Simulation summary

r2SCAN+SOC predicts that orthorhombic Pd5AuSn2 [Amm2, #38] has a DOS within ~0.2 eV of EF of 0.357 states/eV per atom. PBEsol predicts that a sheet of Sb2Te3 has an E_vac − E_CBM of 4.31 eV. PET-OMat-S (machine-learned potential) predicts that In2Ga4As5Sb [P3m1] has a heat of formation of -0.22 eV per atom. PBE+D3(BJ) predicts that a sheet of CdMgCl4 (+1.6% biaxial strain in its plane) has an E_vac − E_CBM of 3.81 eV. PBEsol+D3(BJ) predicts that rhombohedral Ga5AlN6 [R3, #146] (+1% uniaxial strain along [0001]) has a mh* (harmonic average over directions) of 0.506 m_0. PBEsol gives orthorhombic Ta2W3 [Fmmm, #69] a cell volume per atom of 16.4 Å³ per atom. r2SCAN gives tetragonal Li2MgSb [P4/mmm, #123] (remark: without LO-TO splitting) a highest-frequency Γ mode without LO–TO splitting of 356 cm^-1. PET-OMat-S+D3(BJ) (machine-learned potential) predicts that trigonal In4TeSe2S [P3m1, #156] has a cell volume per atom of 30.1 Å³ per atom.